DFT results

formula & case & method & remark & result \\
\hline
amorphous 1:3:6 indium-gallium-zinc oxide & Ga atom (bonded to 5 O; 3.67 Å from the defect) at an O vacancy holding two H (charge 0; as two H on metals; the missing O was bonded to 1 In, 1 Ga and 2 Zn; nearest metals Ga at 1.8 Å, Zn at 1.8 Å, Zn at 2.5 Å, In at 2.9 Å and Zn at 3.5 Å) & r²SCAN & such values missed their lab check; a learned potential made the glass; includes a lasting rearrangement of the glass & C_Q(⁷¹Ga) -20.4 MHz; quadrupolar asymmetry 0.80 \\
N vacancy in a stack of monoclinic ZrO2(010) between TiN(001) electrodes with 5.5 more O per nm² & in the electrode, 4.3 Å from interface 1, coordinated by 6 Ti, 9.2×10¹³ cm⁻² & GGA-PBEsol & one site in one model; not checked against measurements & formation energy at the Fermi energy of the electrode, using the N$_{2}$ molecule as the chemical potential reference 2.98 eV \\
aqueous conversion of [ZnF2(OH)(H2O)]⁻ (tetrahedral, singlet) to [ZnF2(OH)]⁻ (trigonal planar, singlet) & balanced with H2O(l) & LC-ωPBE-D3(BJ)/SMD//B3LYP-D4 with no outer waters & not checked against measurements & change in standard Gibbs free energy at 25 °C 13.6 kJ/mol \\
O-covered TiN(100) at a coverage of 11.2 O atoms/nm², starting from the clean surface & A = 0.71 nm² per surface cell & r2SCAN+rVV10 & a rebuilt layer, which a real surface needn't reach; the slab may be too thin & mean net atomic charge (Bader) of added O with 2 Ti neighbors -1.10 e; average O-Ti distance for added O with 2 bonded Ti neighbors 1.822 angstrom \\
gas-phase reaction GaMe2(nPr) → GaMe2 + nPr & - & a collision-limit estimate on ωB97M-V//PBE0-D3(BJ) & not checked against measurements & log10 of the upper limit to the high-pressure-limit rate constant (s⁻¹) at 200 °C -13.7; log10 of the upper limit to the high-pressure-limit rate constant (s⁻¹) at 300 °C -8.0; log10 of the upper limit to the high-pressure-limit rate constant (s⁻¹) at 400 °C -3.9 \\
the gas-phase reaction SbH2(OMe) → SbH + MeOH & - & PBE0-D3(BJ) & not checked against measurements; the products need a change of spin & H$_{TS}$ − H$_{reactants}$ at 298 K, single step 188.0 kJ/mol; S$_{TS}$ − S$_{reactants}$ at 298 K and 1 bar, single step 4 J/(mol K) \\
bare Ru(0001) slab & reaction Et2S → C2H5S* + C2H5* (Et2S = diethyl sulfide), slab cell with a surface area of 1.01 nm² & rev-vdW-DF2//r2SCAN+rVV10 & r2SCAN+rVV10 missed its lab check on barriers; a lower path may exist & E$_{a}$ from the adsorbed state 0.85 eV; E$_{TS}$ relative to the separated reactants -1.27 eV \\
amorphous In-Ga-Zn oxide (In:Ga:Zn = 2:1:2) & In atom (bonded to 5 O at 2.09 to 2.20 Å), defect-free, quenched sample 3 & HSE06 on r2SCAN geometries & such values missed their lab check, which had only other elements; a learned potential made the glass & ¹¹⁵In quadrupole coupling C_Q (eQV_zz/h) 129 MHz \\
InP & substitutional lead impurity at the indium site & r2SCAN+rVV10 & this charge state isn't settled & minimum Pb–P interatomic distance in charge state 0 2.68 angstrom; off-center distance of the Pb dopant, charge state 0 0.07 angstrom \\
aqueous conversion of [Y(H2O)8]³⁺ (square antiprismatic, singlet) to [Y(H2O)9]³⁺ (tricapped trigonal prismatic, singlet) & balanced with H2O(l) & LC-ωPBE-D3(BJ)/SMD//B3LYP-D4 with no outer waters & not checked against measurements & change in standard Gibbs free energy at 25 °C 20.9 kJ/mol \\
Mo(NH$_{2}$)Cl$_{4}$* on the Mo/N-terminated β-Mo$_{2}$N(001) surface & - & RPBE//rev-vdW-DF2 & the same calculation in rev-vdW-DF2 missed its lab check & energy of formation from Mo(s), HCl(g), NH$_{3}$(g) and H$_{2}$(g) -4.96 eV \\
a-InGaZnO$_{4}$ model prepared by cooling at 270 K/ps & O atom (of a hydroxyl; neighbours Zn at 1.95 Å (which has 4 O), Zn at 2.11 Å (5 O), In at 2.35 Å (5 O); H at 0.972 Å; 0.97 Å from the defect) at interstitial H (charge -1; as a hydroxyl; nearest metals Zn at 2.4 Å, Zn at 2.5 Å, In at 2.7 Å, In at 2.8 Å and Ga at 3.2 Å) & HSE06 ΔSCF on r2SCAN geometries & a learned potential made the glass; metals trap two of the electrons, and in HSE06 such forms are almost never as stable as charge +1; without the cell's charged background, about 0.2 eV higher per unit of positive charge & E$_{B}$(O 1s) − ⟨E$_{B}$(O 1s, defect-free film)⟩ 1.40 eV \\
low quartz (SiO$_{2}$) & substitutional osmium impurity at the silicon site, charge +1, spin 1/2, about C2 symmetry, nucleus: Si with 4 O at 1.59 to 1.67 Å, 3.15 Å from the atom with the most spin, mean of 2 alike & PBEsol on HSE06 geometries & - & spin density integrated over the atom's Voronoi cell 0.007 electrons \\
gaseous MoO(Me-amd)2 & name: bis(N,N'-dimethylacetamidinato)oxomolybdenum & ωB97M-V//ωB97X-D3(BJ) & the ion is at best metastable & RMS radius of the excess-electron orbital in the relaxed anion 2.3 angstrom \\
porous carbon-doped oxide (SiCOH) with a methyl-to-silicon ratio of 2:3 (Si$_{27}$C$_{18}$O$_{45}$H$_{54}$ supercell) & one CO molecule, at one supercell's bottleneck, with a closest C–H contact of 2.77 Å and its centre 2.83 Å from the nearest atom of the empty host & r2SCAN+rVV10 & not checked against measurements; the glass is a bond-switching model; the top is approximate, as no saddle converged & permeation activation energy E$_{P}$ (maximum along the most favorable pathway through the glass, measured from the free gas) -0.14 eV; E$_{a}$ for diffusion (highest transition state on the easiest route through the glass vs. the most stable site) 0.14 eV; zero-point energy correction to the permeation barrier 0.01 eV \\
the gas-phase oxidative addition W(CO)5 + SiH4 → WH(SiH3)(CO)5 & - & PW6B95-D3(BJ)//ωB97X-D3(BJ) & the same calculation in ωB97M-V missed its lab check on transition metals' reaction enthalpies; the bond is only partly broken in the product & ΔH$_{rxn}$ at 298 K -83.7 kJ/mol \\